{"formula": "cubic rocksalt (B1) Al0.67Sc0.33N with calcium and hafnium substituting 4.17% and 4.17% of the cations, respectively", "case": "cell and ions relaxed to zero stress, single Al28Sc16Hf2Ca2N48 SQS cell", "xc": "HSE06 on r²SCAN+rVV10 geometries", "remark": "the same calculation in r2SCAN+rVV10 missed its lab check", "energy relative to the wurtzite phase [meV per formula unit]": 99.9}
{"formula": "zinc-blende-type AlN alloyed with In and La at cation fractions of 16.7% and 16.7%, respectively", "case": "cell and ions relaxed to zero stress, single Al32In8La8N48 SQS cell", "xc": "r2SCAN", "remark": "not checked against measurements; sensitive to the k-mesh or electronic state", "energy relative to the wurtzite phase [meV per formula unit]": 30.1}
{"formula": "rock salt Zn0.67Mg0.33O with Ga on 8.33% of the cation sites and compensating vacancies on 4.17% of the cation sites", "case": "stress-free, one quasi-random Zn26Mg16Ga4O48 cell", "xc": "HSE06 on r²SCAN+rVV10 geometries", "remark": "the same calculation in r2SCAN+rVV10 missed its lab check", "energy relative to the wurtzite phase [meV per formula unit]": 62.5}
{"formula": "cubic rocksalt (B1) AlN with indium and lanthanum substituting 8.33% and 8.33% of the cations, respectively", "case": "cell and ions relaxed to zero stress, single Al40In4La4N48 SQS cell", "xc": "LDA", "remark": "the same calculation in r2SCAN+rVV10 missed its lab check", "energy relative to the wurtzite phase [meV per formula unit]": 405.9}
{"formula": "rock-salt Zn0.67Mg0.33O with 2.08% Zr substitution and 2.08% compensating cation vacancies (both per cation site)", "case": "cell and ions relaxed to zero stress, single Zn30Mg16ZrO48 SQS cell", "xc": "LDA", "remark": "the same calculation in r2SCAN+rVV10 missed its lab check", "energy relative to the wurtzite phase [meV per formula unit]": 14.0}
{"formula": "(Mg, Sn) co-doped layered hexagonal GaN with 12.5% Mg and 12.5% Sn on the cation sites, layers held flat", "case": "cell and ions relaxed to zero stress, single Ga36Mg6Sn6N48 SQS cell", "xc": "HSE06 on r²SCAN+rVV10 geometries", "remark": "not checked against measurements", "energy relative to the wurtzite phase [meV per formula unit]": 372.8}
{"formula": "(Ca, Nb) co-doped layered hexagonal GaN with 16.7% Ca and 8.33% Nb on the cation sites, layers held flat", "case": "cell and ions relaxed to zero stress, single Ga36Ca8Nb4N48 SQS cell", "xc": "r²SCAN+rVV10", "remark": "not checked against measurements", "energy relative to the wurtzite phase [meV per formula unit]": 320.4}
{"formula": "rock salt AlN with Ga on 12.5% of the cation sites and La on 12.5% of the cation sites", "case": "stress-free, one quasi-random Al36Ga6La6N48 cell", "xc": "HSE06 on r²SCAN+rVV10 geometries", "remark": "the same calculation in r2SCAN+rVV10 missed its lab check", "energy relative to the wurtzite phase [meV per formula unit]": 498.5}